Calculations on Na2MnTeO6 [R3] with derived from harmonic phonons (r2SCAN+U, with PBE+U's Born charges) yield a harmonic volumetric heat capacity at 298 K (r2SCAN+U) of 2.56 MJ/(m³·K).

Calculations on TlMnF4·H2O [C2/c] with derived from harmonic phonons (r2SCAN+U, with PBEsol+U's Born charges) yield a harmonic volumetric heat capacity at 298 K (r2SCAN+U) of 2.39 MJ/(m³·K).

Calculations on Li<sub>4</sub>Ni<sub>4</sub>FeO<sub>9</sub> [C2/m, monoclinic] with r2SCAN+U yield a harmonic volumetric heat capacity at 298 K (r2SCAN+U) of 3.77 MJ/(m³·K).

Calculations on FeF2 [Pbca] with derived from harmonic phonons (r2SCAN+U, with PBEsol+U's Born charges) yield a harmonic volumetric heat capacity at 298 K (r2SCAN+U) of 3.18 MJ/(m³·K).

With derived from harmonic phonons (r2SCAN+U, with PBEsol+U's Born charges), we obtain for Li<sub>5</sub>Cu<sub>3</sub>Co<sub>2</sub>O<sub>10</sub> [C2/m, monoclinic] a harmonic volumetric heat capacity at 298 K (r2SCAN+U) of 3.70 MJ/(m³·K).

Calculations on FeHF<sub>4</sub> [Imma, orthorhombic] with derived from harmonic phonons (r2SCAN+U, with PBEsol+U's Born charges) yield a harmonic volumetric heat capacity at 298 K (r2SCAN+U) of 3.30 MJ/(m³·K).

With derived from harmonic phonons (r2SCAN+U, with PBE+U's Born charges), we obtain for LiNi<sub>2</sub>FeO<sub>4</sub> [I4/mmm, tetragonal] a harmonic volumetric heat capacity at 298 K (r2SCAN+U) of 3.63 MJ/(m³·K).